First-principles data

Task: estimate the r²SCAN+rVV10 result for Pt2IrS6 (C2/m).
Answer: N(EF) including spin-orbit coupling 0.44 per eV per atom and cohesive energy per atom with spin-orbit coupling (SOC) 4.44 eV per atom

Q: What does r²SCAN give for Nb7Ru (I4/mmm)?
A: The Nb–Nb nearest-neighbor distance is 2.80 angstrom and the nearest-neighbour bond length d(Nb–Ru) is 2.80 angstrom.

Task: estimate the r²SCAN result for orthorhombic Ba₂RhCu (Amm2, orthorhombic).
Answer: nearest-neighbour bond length d(Rh–Cu) 2.49 angstrom, nearest-neighbour bond length d(Ba–Rh) 3.04 angstrom and nearest-neighbour bond length d(Ba–Cu) 3.14 angstrom

Task: estimate the r²SCAN+rVV10 result for trigonal RbSrInCl₆ (P-31c, trigonal).
Answer: occupied Cl 3p band centre relative to the VBM -0.83 eV